{"formula": "Pd5Ni", "sg": "P-3m1, trigonal", "case": "(10-10) facet, 4.8 Å thick film", "xc": "DFT (PBE)", "surface energy per unit area [J/m²]": 1.55}
{"formula": "SnS2", "sg": "I-42d, tetragonal", "case": "(110) facet, 15.2 Å thick film", "xc": "rVV10", "remark": "doubtful: it includes the strain energy of another functional's geometry", "surface energy per unit area [J/m²]": 0.65}